{"compound": "Fe₆Co", "space_group": "No. 139", "system": "(0 0 1) surface plane, 9.8-Å-thick slab", "method": "r²SCAN", "workfunction [eV]": 3.7}
{"compound": "LaAuO", "space_group": "R-3m", "method": "HSE", "calculated electronic band gap [eV]": 1.0}
{"compound": "Sr₄NiS₆", "space_group": "No. 167", "method": "HSE", "electron effective mass [m0]": 0.61}
{"compound": "Cu₂ZnO₄", "space_group": "No. 160", "system": "neutral missing O atom (V_O) (site 2 of 4), supercell of 28 atoms", "method": "r2SCAN+rVV10", "DOS near E_F (about ±0.4 eV) [states/eV per atom]": 0.567}